Simulation summary

half-Heusler TiPtGe (space group F-43m), (110) biaxial strain, ε = -3% by PBEsol on HSE06 bands+SOC → directionally averaged hole mobility at 300 K 160.9 cm² V⁻¹ s⁻¹, μ_p (∥ strained plane, avg., 300 K) 209.6 cm² V⁻¹ s⁻¹, mobility of holes along the normal to the strained plane at T = 300 K 63.53 cm² V⁻¹ s⁻¹